{"compound": "trigonal TiO2", "space_group": "P3121, No. 152", "method": "HSEsol", "calculated widest gap near the Fermi level [eV]": 4.961, "calculated gap between filled and empty levels [eV]": 4.961, "observed": "TiO2 (phase not stated): band gap = 3.2 eV"}
{"compound": "monoclinic Ga2In2BAs5", "space_group": "Cm, No. 8", "system": "Te_As defect (site 2 of 5), site fraction 1/15", "method": "DFT-HSE06", "calculated widest gap near the Fermi level [eV]": 0.626, "calculated gap between filled and empty levels [eV]": 0.000}
{"compound": "InAlPSb", "space_group": "P2221", "system": "As substituting for Sb, 25% As", "method": "DFT-HSE06", "calculated widest gap near the Fermi level [eV]": 0.885, "calculated gap between filled and empty levels [eV]": 0.885}
{"compound": "BaVS2O8", "space_group": "R-3", "method": "DD-RSH-CAM", "calculated widest gap near the Fermi level [eV]": 7.478, "calculated gap between filled and empty levels [eV]": 7.478, "largest spin moment on one atom [μB]": 2.528}
{"compound": "trigonal Zn3MgS2Te2", "space_group": "P3m1, No. 156", "system": "V_Te^{×} defect (site 2 of 4), calculated in a cell of 48 atoms", "method": "DFT-r2SCAN", "calculated widest gap near the Fermi level [eV]": 0.555, "calculated gap between filled and empty levels [eV]": 0.555}
{"compound": "NaCN4H3O", "space_group": "Pmma", "system": "B substituting for C, 1 in 4", "method": "HSEsol", "calculated widest gap near the Fermi level [eV]": 3.007, "calculated gap between filled and empty levels [eV]": 1.769, "net spin moment of the cell [μB]": 1, "largest spin moment on one atom [μB]": 0.149}
{"compound": "tetragonal VAgF6", "space_group": "P42/mcm, No. 132", "system": "v_F^{×} defect (site 2 of 2), calculated in a cell of 32 atoms", "method": "DFT-HSE06", "remark": "doubtful", "calculated widest gap near the Fermi level [eV]": 1.570}
{"compound": "orthorhombic Ca2GeO4", "space_group": "Fddd, No. 70", "system": "B_Ge defect, site fraction 1/4", "method": "HSE12", "calculated widest gap near the Fermi level [eV]": 3.745, "calculated gap between filled and empty levels [eV]": 1.326, "net spin moment of the cell [μB]": 1, "largest spin moment on one atom [μB]": 0.208}
{"compound": "delafossite InCuO2", "space_group": "R-3m, No. 166", "method": "r²SCAN0", "calculated widest gap near the Fermi level [eV]": 2.657, "calculated gap between filled and empty levels [eV]": 2.657}
{"compound": "orthorhombic TiBaO3", "space_group": "Amm2, No. 38", "system": "Lu_Ba defect, with 25% lutetium", "method": "TM", "remark": "doubtful: the moment doesn't fit the electron count, so bands are partly filled on this k-mesh", "calculated widest gap near the Fermi level [eV]": 2.329, "calculated gap between filled and empty levels [eV]": 0.000, "observed": "undoped TiBaO3 (tetragonal, P4mm): band gap = 3.2 eV (approximate)"}
{"compound": "orthorhombic AlGa2YN4", "space_group": "Pmm2, No. 25", "system": "S_N defect (next to 2 Al and 2 Ga), with 12.5% sulfur", "method": "DFT-HSE06", "calculated widest gap near the Fermi level [eV]": 1.999, "calculated gap between filled and empty levels [eV]": 0.000}
{"compound": "trigonal LaSrNaF6", "space_group": "P3, No. 143", "method": "GW (G₀W₀@HSE06)", "calculated widest gap near the Fermi level [eV]": 11.51, "calculated gap between filled and empty levels [eV]": 11.51}